Calculated properties

r²SCAN run on Zn3Ag2Ca (P6/mmm) finished: bulk modulus = 76 GPa